Computed values

SevenNet-l3i5 (machine-learned potential) predicts that Bi1 K1 O6 Zr2 [P4/mmm, tetragonal] has a formation energy of -2.5 eV/atom.

LDA predicts that Cd1 Cl4 Ni1 [C2/m, monoclinic] (uniaxially strained by -2.4% along [010]) has a volume of 20 Å³/atom.